Q: What does PBEsol on r²SCAN+rVV10 geometries give for a shorted metal-ferroelectric-metal structure of Pca2_1 ZrO2(001) with W(110) as top and bottom electrodes (8 cation planes thick, bcc W strained to fit the film, abrupt single-domain model, polarization counted from cubic fluorite, with 1/2 N added for each outermost cation at its top interface, polarized toward the top interface) (remark: not checked against measurements)?
A: The out-of-plane electric field E_z inside the film (negative if antiparallel to P) is -0.3 MV/cm.

Q: What does RPBE on r²SCAN+rVV10 geometries give for the short-circuited TiN(111)/Pca2_1-Hf0.5Zr0.5O2(001)/TiN(111) heterostructure with each electrode terminated by its Ti plane (8 cation planes thick, ordered alloy, rock-salt TiN strained to fit the film, single domain, polarization counted from cubic fluorite, with Al in place of all the outermost cations and 1/2 O removed for each outermost cation at its top interface, polarized away from the top interface) (remark: not checked against measurements; the film became distorted at an interface)?
A: The out-of-plane electric field E_z inside the film (negative if antiparallel to P) is -6.4 MV/cm.

Q: What does LDA on r²SCAN+rVV10 geometries give for a shorted metal-ferroelectric-metal structure of Pca2_1 Hf0.5Zr0.5O2(001) with Mo(110) as top and bottom electrodes (8 cation planes thick, ordered alloy, bcc Mo strained to fit the film, abrupt single-domain model, polarization counted from cubic fluorite, with Sr in place of all the outermost cations and 1 O removed for each outermost cation at its top interface, polarized toward the top interface) (remark: not checked against measurements; the film became distorted at an interface)?
A: The out-of-plane electric field E_z inside the film (negative if antiparallel to P) is 3.5 MV/cm.